Task: estimate the r²SCAN+U result for CrTa2O6 (P21/c).
Answer: electron effective mass 1.50 mₑ

Q: What does r²SCAN+rVV10 give for CsAgHfS₃ (P2₁/m)?
A: The electron effective mass is 0.84 mₑ.

Q: What does r²SCAN+rVV10 give for KCaAsCl₆ (P312)?
A: The electron effective mass is 1.70 mₑ.

Task: estimate the r²SCAN+rVV10 result for KHg2RuBr8 (P-1).
Answer: electron effective mass 6.40 mₑ

Q: What does r²SCAN+rVV10 give for C₁₂H₁₆CaN₁₂O₁₆Rb₂ (C2/m)?
A: The electron effective mass is 3.60 mₑ.

Q: What does DFT-r2SCAN give for ScInF4 (C2/c)?
A: The electron effective mass is 2.70 mₑ.

Task: estimate the DFT-r2SCAN result for K₂Hg(BrO₃)₂(NO₃)₂ (Pnnm).
Answer: electron effective mass 1.30 mₑ

Task: estimate the DFT-r2SCAN result for Li₂PbSiS₄ (I4̄2m).
Answer: electron effective mass 0.49 mₑ

Q: What does DFT-r2SCAN give for NaCd₂AlS₄ (I4̄2m)?
A: The electron effective mass is 0.24 mₑ.

Task: estimate the r²SCAN+U result for dicalcium ferrite (Ca₂Fe₂O₅) (Pnma).
Answer: electron effective mass 14.00 mₑ

Task: estimate the r²SCAN+rVV10 result for NaBiPaS₄ (Imma).
Answer: electron effective mass 6.20 mₑ

Q: What does DFT-r2SCAN give for Sr₂CaIrO₆ (I4/m)?
A: The electron effective mass is 0.84 mₑ.